Calculated properties

## LuCoC in P4_2/mmc
r2SCAN+rVV10 results
density ρ: 9.64 g cm⁻³
D(EF): 0.381 per eV per atom

## TlLuS2 in R-3m
r²SCAN results
density ρ: 7.35 g cm⁻³
energy above the lowest-energy combination of other phases: -36 meV per atom
atomisation energy per atom: 4.76 eV per atom

## Pt4B3 in P-3m1
r²SCAN results
density ρ: 16.13 g cm⁻³
atomisation energy per atom: 5.98 eV per atom
D(EF): 0.391 per eV per atom

## CaLa3Ni2N2 in Amm2
r²SCAN results
density ρ: 6.22 g cm⁻³
atomisation energy per atom: 4.92 eV per atom
D(EF): 0.463 per eV per atom